At the r2SCAN+rVV10 level, wz-Zn₀.₆₇Mg₀.₃₃O with Sc and compensating vacancies on 8.33% and 4.17% of the cation lattice sites, respectively (stress-free, one quasi-random Zn26Mg16Sc4O48 cell) shows a mean Bader charge of Zn of 1.28 e, a mean Bader charge of Mg of 1.74 e, a mean Bader charge of Sc of 2.05 e and a mean Bader charge of O of -1.44 e.
At the r2SCAN+rVV10 level, zincblende Zn₀.₆₇Mg₀.₃₃O with 4.17% Ca cation substitution (stress-free, one quasi-random Zn30Mg16Ca2O48 cell) shows a mean Bader charge of Zn of 1.26 e, a mean Bader charge of Mg of 1.73 e, a mean Bader charge of Ca of 1.52 e and a mean Bader charge of O of -1.43 e.
At the r2SCAN+rVV10 level, calcium-doped Zn₀.₆₇Mg₀.₃₃O, hexagonal BN-like polymorph with planarity enforced, 8.33% cation-site doping (stress-free, one quasi-random Zn28Mg16Ca4O48 cell) shows a mean Bader charge of Zn of 1.29 e, a mean Bader charge of Mg of 1.74 e, a mean Bader charge of Ca of 1.50 e and a mean Bader charge of O of -1.46 e.
At the r2SCAN+rVV10 level, rock salt ZnO with Se on 8.33% of the anion sites (stress-free, Zn48O44Se4 cell) shows a mean Bader charge of Zn of 1.29 e, a mean Bader charge of O of -1.33 e and a mean Bader charge of Se of -0.88 e.
According to r2SCAN+rVV10, ZnO in the NaCl (B1) structure containing 25% sodium and 25% indium on the metal sites (stress-free, one quasi-random Zn24Na12In12O48 cell) has a mean Bader charge of Zn of 1.30 e, a mean Bader charge of In of 1.90 e, a mean Bader charge of Na of 0.86 e and a mean Bader charge of O of -1.34 e.